Computed values

compound	space group	method	mean distance from the Na site to its 6 nearest neighbours [Å]
BiLaNa2Te4	P2/m, no. 10	r2SCAN	3.280
NaAgO2	C2/c	HSE06	2.492